Computed values

A titanium-for-lanthanum substitution (TiLa) in A-lanthanum(III) oxide (charge 0, spin 1/2, about Cs symmetry, nucleus: La with 7 O at 2.34 to 2.73 Å, 3.42 Å from the atom with the most spin, mean of 2 alike) was studied in r2SCAN on HSE06 geometries (remark: hardly checked against measurements for such a metal; the isotropic part lacks core polarization), where its isotropic ¹³⁹La hyperfine coupling a equals 0.09 MHz and its axial ¹³⁹La hyperfine coupling b (A∥ = a + 2b) equals -0.02 MHz.